Calculated properties

p(2×2)-O/Ir(111) (0.25 ML, fcc hollow), surface Ir atom (bonded to 9 Ir, and to N of the adsorbate; 1.1 Å below the adsorbate-free surface's top heavy atom) beside reacted Co(CO)3(NO) (split into C2CoNO3 (on Ir) and CO (on Ir and O)), coverage 0.98 per nm² by r2SCAN ΔSCF on r2SCAN+rVV10 geometries (remark: its lab check passed, but had no case like this; other products may be lower) => Ir 4f7/2 binding energy (referenced to the Fermi level, calibrated to one measured line) 60.70 eV, Ir 4f7/2 chemical shift referenced to the substrate's own Ir 4f7/2 line -0.11 eV, initial-state contribution to the Ir 4f7/2 core-level shift relative to the substrate peak -0.29 eV, final-state component of the Ir 4f7/2 CLS (referenced to the substrate line) 0.18 eV